Computed values

| crystal | symmetry | system | theory | remark | result |
|---|---|---|---|---|---|
| hafnium titanium nitride Hf2TiN2 | R3m | - | r2SCAN | - | near-Fermi-level density of states (DOS, window half-width ≈ 0.2 eV) 0.664 states/eV per atom; orientationally averaged unscreened plasma frequency 2.831 eV; ħω_p,ab 2.729 eV; intraband plasma frequency ω_p (E ∥ c) 3.024 eV; orientationally averaged ρλ figure of merit 16.90 10⁻¹⁶ Ω m²; ρ_0λ within the basal plane 17.63 10⁻¹⁶ Ω m² |
| Na3TeF | Pm-3m | at 4 GPa | GW (G₀W₀@LDA) | - | calculated E_g^dir 4.670 eV |
| MnCu2Al3 | Cmmm | - | HISS | doubtful: it relaxed to a cell whose proportions differ from the given one's by over 8% | net magnetic moment μ 0.00 Bohr magnetons per atom |
| Ga3BN2P2 | P3m1 | - | r2SCAN | - | near-Fermi-level density of states (DOS, window half-width ≈ 0.2 eV) 0.046 states/eV per atom |
| sodium rhodium telluride NaRhTe2 | R-3m | - | LDA | doubtful: the gap is so narrow that the bands may be inverted | effective mass of electrons 0.37 m_e |
| Ag2PbSTe2 | Cmc21 | - | PET-OMat-S (machine-learned potential) | without LO-TO splitting | maximum zone-center phonon frequency (no LO-TO splitting) 214 1/cm |
| Y3GeTe2 | P-3m1 | - | LDA | - | calculated band gap E_g 0.00 eV |
| ScTlSe2 | P63/mmc | - | PET-OMAD-S (machine-learned potential) | without LO-TO splitting | maximum zone-center phonon frequency (no LO-TO splitting) 283 1/cm |
| ZnSn4Se5 | I4 | - | PET-MAD-S 1.6 (machine-learned potential) | - | V/N 26.4 Å³/atom |
| Cs2Sn2BrCl5 | Cm | - | LDA | doubtful: it includes the strain energy of another functional's geometry | ΔE_f -1.55 eV per atom |
| lanthanum zirconium arsenide LaZrAs2 | R-3m | - | PBEsol | - | minimum optical phonon frequency ω_min at the Γ point (imaginary modes negative) 118.8 1/cm; 300 K lattice-scattering resistivity in the basal plane 24.25 μΩ-cm; phonon-induced electrical resistivity in the c direction at room temperature 25.85 μΩ-cm; electron-phonon coupling constant λ 0.330; mean free path of electrons at room temperature 6.900 nm |
| Mg4AuAg2 intermetallic | R-3m | - | PBEsol | - | C33 101.5 GPa; C44 29.85 GPa; ν_H 0.290; polycrystalline longitudinal elastic wave velocity v_l 4.029 km/s; transverse wave speed c_T in a polycrystalline solid 2.192 km/s; Debye characteristic temperature from elastic data 271.6 K |